{"compound": "Ag2CoFeO4", "space_group": "R-3m", "system": "gap: own, wavelength: 193, thickness: 500", "method": "r2SCAN+U with independent particles and r2SCAN+U's gap", "absorption coefficient at 193 nm [per μm]": 105.65, "theoretical maximum solar cell efficiency for a film 500 nm thick [%]": 21.5, "ε∞ (IPA)": 7.89}